Computed values

Q: What does HSEsol give for the (0001) surface of In3 Rh2 [P-3m1, No. 164] (5.5 Å slab)?
A: The calculated band gap is 0.00 eV.

Q: What does PET-OMat-S (machine-learned potential) give for Y4Ag2ZnAl [R-3m]?
A: The bulk modulus is 61 GPa.

Q: What does PET-MAD-S 1.6 (machine-learned potential) give for the point defect In_Zn (site 1 of 3) in Au3 Ga1 La2 Zn4 [P-4m2, No. 115] (1 in every 16 substituted)?
A: The substitution energy is -0.05 eV.

Task: estimate the r2SCAN+SOC result for La2Rh3GaSi4 [P-4m2].
Answer: density of states within about 0.4 eV of the Fermi level 0.526 states/eV per atom

Task: estimate the MS-B86bl result for a slab cut parallel to the (100) plane of Al1 Au2 Ca1 Ga1 (~8 Å thick, outermost Al replaced by In).
Answer: density of states within about 0.2 eV of the Fermi level 0.531 states/eV per atom

Q: What does PBEsol give for a slab cut parallel to the (001) plane of Ca1 Co4 Sn6 (around 9 Å in thickness, indices relative to the ordered structure's axes)?
A: The density of states within about 0.2 eV of the Fermi level is 0.466 states/eV per atom.

Q: What does LDA give for the point defect Ge_Sn in Bi1 Cu3 Sn2 [P63/mmc, No. 194] (1 in every 12 substituted)?
A: The density of states within about 0.4 eV of the Fermi level is 0.394 states/eV per atom.

Task: estimate the r2SCAN+SOC result for Pd5Te [C2/m] (remark: doubtful: it includes the strain energy of another functional's geometry).
Answer: formation energy -0.20 eV per atom

Task: estimate the PBEsol result for the point defect Co_Pd in Pd2 Sb1 Sn4 [R-3m, No. 166] (1 in every 8 substituted).
Answer: density of states within about 0.4 eV of the Fermi level 0.506 states/eV per atom

Q: What does HSE06 give for the (10-10) surface of Mg2Co3Ga [P63/mmc] (12.6 Å film) (remark: doubtful)?
A: The work function is 3.60 eV.

Task: estimate the optB88-vdW result for the point defect Li_i^{0} in Ga1 Ge2 Sb1 [I-42d, No. 122] (32-atom simulation cell).
Answer: density of states within about 0.4 eV of the Fermi level 0.197 states/eV per atom

Task: estimate the PBEsol result for the (100) surface of Co1 Ni1 P2 Sr1 [I-4m2, No. 119] (5.7 Å slab).
Answer: surface energy 1.23 J/m²

Q: What does HSEsol give for the point defect As_S (next to 1 Mg and 3 Y) in Cr1 Mg2 S8 Y3 [R-3m, No. 166] (1 in every 16 substituted) (remark: doubtful: the moment doesn't fit the electron count, so bands are partly filled on this k-mesh)?
A: The calculated widest gap near the Fermi level is 0.815 eV, the calculated gap between filled and empty levels is 0.000 eV, the net spin moment of the cell is 6 μB and the largest spin moment on one atom is 3.079 μB.

Task: estimate the r2SCAN result for a slab cut parallel to the (11-20) plane of Al1 Co1 Cu2 (~8 Å thick, outermost Al replaced by Ti) (remark: doubtful).
Answer: calculated band gap 0.00 eV

Task: estimate the HSE06 result for the (100) surface of O3 Rh2 [Pbcn, No. 60] (7.2 Å slab).
Answer: calculated band gap 2.04 eV
Measurements on bulk O3 Rh2 (I, R-3c) find a band gap of 1.4 eV.

Task: estimate the rVV10 result for the (11-20) surface of ZnInAsSe [R3m] (16.7 Å film).
Answer: electron affinity 4.56 eV

Q: What does r2SCAN-L give for Sr2MgAg4Ga3 [P-4m2]?
A: The density of states within about 0.4 eV of the Fermi level is 0.515 states/eV per atom.

Task: estimate the SevenNet-l3i5 (machine-learned potential) result for the (001) surface of Cu5 Ni6 Ta1 [P2/m, No. 10] (18.4 Å slab).
Answer: surface energy 1.39 J/m²

Task: estimate the HSEsol result for the point defect Hf_Mg in rock-salt MgSe (1 in every 16 substituted) (remark: doubtful: the moment doesn't fit the electron count, so bands are partly filled on this k-mesh).
Answer: calculated widest gap near the Fermi level 2.584 eV, calculated gap between filled and empty levels 0.000 eV, net spin moment of the cell 1.25 μB and largest spin moment on one atom 0.678 μB
In the lab, undoped MgSe (zincblende, F-43m) shows a band gap of 4.0 eV.

Q: What does mBEEF give for the point defect V_Zr^{0} in O4 Ra2 Zr1 [I4/mmm, No. 139] (35-atom simulation cell)?
A: The calculated widest gap near the Fermi level is 3.788 eV and the calculated gap between filled and empty levels is 0.000 eV.

Q: What does PBEsol+DMFT give for the point defect Mn_Mo in Fe4 Mo1 Pt1 [F-43m, No. 216] (1 in every 4 substituted)?
A: The largest lasting moment of a d shell in the paramagnet is 3.628 μB and the largest instantaneous moment of a d shell is 3.784 μB.

Q: What does N12 give for a neutral Pd vacancy in Ba4PtPdBr2 [P2/m] (32-atom cell, from the pure elements) (remark: doubtful: it includes the strain energy of another functional's geometry)?
A: The formation energy is 0.85 eV.

Q: What does PBEsol give for the (100) surface of Ca1 Cu1 Mg1 [P4/nmm, No. 129] (12.7 Å slab)?
A: The density of states within about 0.2 eV of the Fermi level is 0.613 states/eV per atom.

Task: estimate the r2SCAN result for F substituting for O (next to 2 Ge and 1 Pd) in a sheet of Pd2GeO6 (1 in 30).
Answer: ionization energy 7.35 eV

Q: What does r2SCAN+D3(BJ) give for a 2D sheet of Hf1 S1 Se3 Ta1 [Pm, No. 6] (1L)?
A: The mean distance to the nearest neighbour is 2.547 Å, the height between the outermost atoms is 3.233 Å, the lattice constant a is 3.575 Å and the lattice constant b is 6.217 Å.

Task: estimate the HSE06 result for the point defect S_Br (site 3 of 6) in Br6 Ga1 Rb1 [P1, No. 1] (1 in every 18 substituted) (remark: doubtful).
Answer: calculated widest gap near the Fermi level 1.992 eV

Task: estimate the HSE03 result for the (010) surface of As3 Ga5 P1 Sb1 [Imm2, No. 44] (8.1 Å slab).
Answer: calculated band gap 1.18 eV

Q: What does LDA (VWN) give for S1 Sc6 Sn2 [P-3m1, No. 164]?
A: The density of states within about 0.4 eV of the Fermi level is 1.129 states/eV per atom.

Task: estimate the r2SCAN result for the (100) surface of Hf8Si [I4/mmm] (9.3 Å film).
Answer: surface energy 2.02 J/m²

Q: What does LDA give for the point defect Rh_Co in Co4 Ir1 Zr1 [F-43m, No. 216] (1 in every 16 substituted)?
A: The density of states within about 0.4 eV of the Fermi level is 1.379 states/eV per atom, the spin polarisation near the Fermi level is -48.70 %, the net spin moment of the cell is 21.71 μB and the largest spin moment on one atom is 1.378 μB.

Task: estimate the LAK result for the (100) surface of Cs2 Te3 [Immm, No. 71] (4.4 Å slab).
Answer: electron affinity 2.31 eV

Task: estimate the HSE06 result for a 2D sheet of Cl1 Rh1 Te1.
Answer: electron affinity 4.11 eV